First-principles data

| crystal | space group | case | functional | remark | result |
|---|---|---|---|---|---|
| LiFeAl2O6 | C2/m | - | DSH | not the ground state | largest spin moment on one atom 3.674 μB |
| In₂Au₅Ag | C2 | - | r2SCAN | doubtful | density of states within about 0.4 eV of the Fermi level 0.315 states/eV per atom |
| MnRu4Ir | Pm | - | r2SCAN | doubtful: it includes the strain energy of another functional's geometry | formation energy 0.04 eV per atom |
| La8As4PSe3 | R-3m | K substituting for La (next to 3 As and 3 Se), 1 in 16 | PBEsol | - | substitution energy 2.07 eV |
| Al₆Ni₃PtCo₂ | - | (100)-oriented film, approximately 12 Å in thickness, {102}-oriented in the parent tetragonal frame, copper in place of the outermost cobalt | HSE06 | - | density of states within about 0.2 eV of the Fermi level 0.257 states/eV per atom; spin polarisation near the Fermi level 12.51 %; largest spin moment on one atom 1.360 μB |
| Pd₆Ca₂Sb | C2/m | - | PBEsol | - | volume 18.6 Å³ per atom |
| CuPt₆Co₅ | - | (010)-oriented film, thickness ≈ 11 Å, indexed as {110} in the underlying tetragonal cell | r2SCAN | - | work function 5.06 eV |
| NbOBr₃ | P4̄2₁m | selenium dopant on a bromine site (Se_Br) (1-fold site), 1 of 24 replaced | r2SCAN+rVV10 | - | net spin moment of the cell 1 μB; largest spin moment on one atom 0.597 μB |
| ZnAg₂Sr | R3m | neutral hydrogen interstitial defect (Hᵢ), 32-atom supercell | r2SCAN | - | density of states within about 0.4 eV of the Fermi level 0.399 states/eV per atom |
| SnRu₂U₂ | P4/mbm | (1 0 0) facet, 7.5 Å thick | PBEsol | - | density of states within about 0.2 eV of the Fermi level 2.169 states/eV per atom |
| Cd₂BeSeTe₂ | Imm2 | neutral tellurium vacancy (V_Te) (next to 2 Be and 2 Cd), 30-atom supercell | MGGAC | - | calculated widest gap near the Fermi level 2.231 eV; calculated gap between filled and empty levels 2.231 eV |
| Mg3In | P63/mmc | Ge substituting for In, 1 in 12 | vdW-DF2 | - | density of states within about 0.4 eV of the Fermi level 0.429 states/eV per atom |
| Al₂Mo₄WTa | R3̄m | - | PBEsol | - | volume 15.4 Å³ per atom |
| BiSeBr | - | neutral selenium vacancy (V_Se) in a sheet, supercell size: 36 atoms, reference: pure elements | HSE06 | - | formation energy 2.11 eV |
| Al₅Ag₇Y | C2 | neutral silver-on-aluminum antisite defect (Ag_Al) (site 1 of 3), supercell size: 26 atoms, reference: pure elements | PET-MAD-S 1.6 (machine-learned potential) | - | formation energy 0.04 eV |
| ZrHfSeTe₃ | Cm | - | r2SCAN+D3(BJ) | - | volume 29.7 Å³ per atom |
| CrSr₂BaF₈ | P1̄ | - | MACE-MPA-0 (machine-learned potential) | - | shear modulus (Hill average) 19.40 GPa; Young's modulus (Hill average) 46.96 GPa; Poisson's ratio (Hill average) 0.210; longitudinal speed of sound in a polycrystal 3.606 km/s; transverse speed of sound in a polycrystal 2.185 km/s; elastic Debye temperature 276.4 K |
| InSbS₄ | P2/m | two-dimensional structure, layer number N = 1 | rev-vdW-DF2 | - | formation energy -0.29 eV per atom |
| Mn3VCr3Ru | Pmmm | - | OFR2 | doubtful | density of states within about 0.4 eV of the Fermi level 0.657 states/eV per atom; spin polarisation near the Fermi level 63.91 %; largest spin moment on one atom 2.877 μB |
| Nb₂TaK₃O₉ | Pm | - | HSE06 | - | calculated widest gap near the Fermi level 3.498 eV; calculated gap between filled and empty levels 3.498 eV |
| Mo₂TiGe₆ | C222 | - | PBEsol | - | formation energy -0.32 eV per atom |
| BiAg₆SbS₄Se₄ | P1 | - | PBEsol | - | volume 25.2 Å³ per atom |
| α-KTe | - | Rb on the K site (site 1 of 2), 1 out of 18 | PBEsol | - | substitution energy 0.00 eV |
| Hf3Zr3Nb2N8 | C2/m | neutral Nb vacancy, 48-atom cell, from the pure elements | MS1 | doubtful: it includes the strain energy of another functional's geometry | formation energy 0.46 eV |